First-principles data

Calculations on C2H5OH adsorbed on bare Cu(100) (molecular adsorbate, areal density 0.99 nm⁻²) with vdW-DF2 yield a length of the shortest adsorbate-to-surface O-Cu bond of 2.33 Å.